{"formula": "B segregated at the Σ9 (221)[11̄0] symmetric tilt grain boundary in fcc Cu", "case": "one solute per 0.77 nm² of boundary area", "xc": "RPBE", "remark": "only its sign in r2SCAN was checked against measurements", "Rice-Wang change in the work of separation per solute atom (negative if embrittling) (solute left where the cleavage finds it) [eV]": 0.68}
{"formula": "Cl at the Σ13 (431)[-111] symmetric tilt grain boundary in bcc Mo", "case": "one solute atom per 1.01 nm²", "xc": "PBEsol", "remark": "only its sign in r2SCAN was checked against measurements", "Rice-Wang change in the work of separation per solute atom (negative if embrittling) (solute at its most stable site on either fracture surface) [eV]": -4.49}